SCAN+rVV10 predicts that UReB3 (P63/mmc) has a N(E) within ~0.4 eV of EF of 0.697 states/eV per atom.

HISS gives a neutral cobalt interstitial in Sc3CoIn2 (P4/mmm) (24-atom supercell) a N(E) within ~0.4 eV of EF of 0.266 states/eV per atom, a DOS spin polarization near EF of 21.92 %, a net spin magnetic moment per cell of 4.413 μ_B and a maximum local spin moment of 1.812 μ_B.

rev-vdW-DF2 predicts that NbMoS2Se2 (P3m1) has a N(E) within ~0.4 eV of EF of 0.408 states/eV per atom.

DFT-r2SCAN predicts that Ca2Pt4ZnSn3 (C222) has a N(E) within ~0.4 eV of EF of 0.466 states/eV per atom.

r2SCAN+SOC gives a neutral vacant aluminum site in AuCu2AlS4 (I-42m) (32-atom supercell) a N(E) within ~0.4 eV of EF of 0.655 states/eV per atom.

r2SCAN+D3(BJ)-ATM predicts that Ge5Si3C6 (P1) has a N(E) within ~0.4 eV of EF of 0.102 states/eV per atom.

DFT-PBEsol gives substitutional gallium on the aluminum site (4-fold site) in CaAgAl6 (P4/mmm) (sublattice concentration 1/24) a N(E) within ~0.4 eV of EF of 0.271 states/eV per atom.

DFT-r2SCAN gives LuNiGa2 (Cmcm) a N(E) within ~0.4 eV of EF of 0.358 states/eV per atom, a polycrystalline shear modulus in the Voigt-Reuss-Hill approximation of 65.16 GPa, a Hill-averaged Young's modulus of 163.6 GPa, a ν (Hill average) of 0.256, a longitudinal wave speed cL in a polycrystal of 4.560 km s⁻¹ and an isotropic aggregate VS of 2.613 km s⁻¹.